Pt3Pd3Si2 in Pmmm by DFT-LDA (remark: doubtful: it includes the strain energy of another functional's geometry) → E_f -0.41 eV/atom
trigonal PtNi2 intermetallic in P-3m1 by DFT (PBE) → magnetic moment 0.53 μB/atom
monoclinic ordered PtGe0.25Si0.75 in Pm, -1% uniaxial strain along [100] by PET-OMAD-S (machine-learned potential) → E(ε) − E(0) 0.522 meV per atom, uniaxial tensile stress (negative in compression) -1.072 GPa
TiMo2ReTe8 in P-6m2, at 1 GPa by rev-vdW-DF2 → a-axis lattice constant 3.597 Å, c lattice constant 27.21 Å, density ρ 7.879 g/cc, average nearest-neighbor distance ⟨dNN⟩ 2.736 Å, minimum first-shell distance around Mo 2.740 Å, maximum distance from Mo to its first-shell neighbors 2.750 Å